{"compound": "IrFe3", "space_group": "P4/mmm, no. 123", "system": "+3.6% biaxial strain in the (001) plane, other dimensions held", "method": "WC", "remark": "doubtful", "mean magnitude of the group velocity on the Fermi surface [10⁵ m/s]": 3.274}